Simulation summary

Within DFT (PBEsol), Pd2Ge (I4/mmm) is found to have a longitudinal speed of sound in a polycrystal of 4.656 km/s, a transverse speed of sound in a polycrystal of 1.968 km/s and an elastic Debye temperature of 262.0 K.

CdZnTe2 (P4/mmm) was studied in PET-OMAD-S (machine-learned potential), where its volume equals 25.0 Å³/atom.

Within r2SCAN meta-GGA, ScPdGa (P-62m) is found to have a density of states within about 0.2 eV of the Fermi level of 0.568 states/eV per atom.

MnIrPt6 (I4/mmm) was studied in r2SCAN meta-GGA, where its lattice constant a equals 5.541 Å, its lattice constant c equals 7.818 Å, its density equals 19.62 g/cm³, its mean distance to the nearest neighbour equals 2.767 Å, its shortest distance from Pt to its first shell of neighbours equals 2.767 Å and its longest distance from Pt to its first shell of neighbours equals 2.770 Å.

Within rev-vdW-DF2, LaHAt2 (R3m) is found to have a volume of 31.3 Å³/atom.

Within DFT-LDA, Li2PbI4 (Imma) is found to have a calculated band gap of 1.00 eV.

Hf2Zr3Se4Te6 (Cm) (under uniaxial strain of -3% in the [100] direction) was studied in r2SCAN+D3(BJ), where its longest distance from Hf to its first shell of neighbours equals 2.907 Å and its mean transverse strain equals 0.820 %.

V4MnMo3 (P4/mmm) (P4/mmm order with 50% unlike pairs) was studied in optB88-vdW, where its density of states within about 0.4 eV of the Fermi level equals 0.713 states/eV per atom.

SnC (P3m1) was studied in DFT (PBEsol), where its hole mass (harmonic mean over directions) equals 0.215 m_e.

Au2InSb2 (P6_3/mmc) was studied in r2SCAN meta-GGA, where its energy of formation equals -0.04 eV/atom.

Fe4PtNi5 (C2/m) was studied in r2SCAN meta-GGA, where its net moment equals 1.55 μB/atom.

Cs2PdTeO6 (P-3m1) was studied in revTPSS (remark: doubtful), where its hole mass (harmonic mean over directions) equals 5.629 m_e.

Within r2SCAN meta-GGA, W5Te8 (C2/m) (under uniaxial strain of -1.5% in the [001] direction) is found to have a longest distance from W to its first shell of neighbours of 3.045 Å and a mean transverse strain of 0.341 %.

CsK2F3 (P-3m1) was studied in CAM-B3LYP, where its calculated band gap equals 10.86 eV.

Within DFT (PBEsol), NiSn4 (P3_121) is found to have a calculated band gap of 0.00 eV.

Si2H2Cl4 (P2_1/c) was studied in PBEsol+D3 (remark: doubtful), where its hole mass (harmonic mean over directions) equals 2.071 m_e.

Pd3Pt2Ni3 (R3m) (ferromagnetic) was studied in DFT (PBEsol), where its volume equals 13.3 Å³/atom.

Within SevenNet-l3i5 (machine-learned potential), PbSiO4 (F-43m) (constrained to the SnSiO4 lattice) (remark: without LO-TO splitting) is found to have a top optical phonon of 1131 cm-1.

Within DFT (PBEsol), ScIrCoGe (F-43m) is found to have a bulk modulus of 190 GPa.

BaSnSb2O8 (C2/m) was studied in r2SCAN meta-GGA, where its density equals 5.263 g/cm³, its mean distance to the nearest neighbour equals 1.962 Å, its lattice constant a equals 8.428 Å, its lattice constant b equals 5.864 Å, its lattice constant c equals 8.034 Å and its β of the conventional cell equals 94.10 °.

Within r2SCAN meta-GGA, CaCoAgSi2 (I-4m2) is found to have a volume of 17.1 Å³/atom.

ScInS2 (R-3m) was studied in rSCAN (remark: doubtful: it includes the strain energy of another functional's geometry), where its energy of formation equals -1.53 eV/atom.

Within DFT (PBEsol), NaLi2IrH6 (P-3m1) is found to have an elastic constant C33 of 77.36 GPa, an elastic constant C44 of 4.77 GPa and a Poisson's ratio (Hill average) of 0.257.

Within DFT (PBEsol), AuAg2SnBi (P3m1) is found to have a lowest optical phonon at the zone centre (negative if imaginary) of 62.91 cm⁻¹, a reflectance at 589 nm of 80.19 %, a refractive index at 589 nm of 1.640, an extinction coefficient at 589 nm of 5.113, a refractive index at 193 nm of 0.732 and an extinction coefficient at 193 nm of 1.700.

Within r2SCAN meta-GGA, ZrMo2Se8 (C2/m) (remark: doubtful: it includes the strain energy of another functional's geometry) is found to have an energy of formation of -0.45 eV/atom.

Within r2SCAN+rVV10, WSTe (P2/m) is found to have a volume of 21.4 Å³/atom.

Within revTPSS, Fe3Ir (P63/mmc) is found to have a density of states within about 0.2 eV of the Fermi level of 1.218 states/eV per atom.

PuRu2Si2 (Fmmm) (+3.6% biaxial strain in the (001) plane) was studied in MVS (remark: not the ground state), where its density of states within about 0.4 eV of the Fermi level equals 0.526 states/eV per atom and its largest spin moment on one atom equals 4.881 μB.

Rb3K2LiSb2 (R-3m) was studied in PET-OMat-S+D3(BJ) (machine-learned potential), where its volume equals 38.1 Å³/atom.

Within Stillinger-Weber (force field), CdHgZn2S4 (Ama2) is found to have a shear modulus (Hill average) of 29.35 GPa, a Young's modulus (Hill average) of 77.84 GPa, a highest zone-centre vibration of the computed cell of 449.3 cm⁻¹, an energy relative to the I-4 order of 6.133 meV/atom, a Poisson's ratio (Hill average) of 0.326 and a longitudinal speed of sound in a polycrystal of 4.618 km/s.

Sr2PdAl (R3m) was studied in PET-OMat-S (machine-learned potential), where its shear modulus (Hill average) equals 9.57 GPa, its Young's modulus (Hill average) equals 26.42 GPa, its elastic constant C11 equals 48.54 GPa, its elastic constant C12 equals 30.58 GPa, its elastic constant C13 equals 28.29 GPa and its elastic constant C33 equals 62.36 GPa.

Cr6NiPt (Pm-3) was studied in r2SCAN meta-GGA, where its density equals 9.893 g/cm³, its mean distance to the nearest neighbour equals 2.194 Å, its lattice constant a equals 4.562 Å and its mean distance from the Cr site to its 14 nearest neighbours equals 2.654 Å.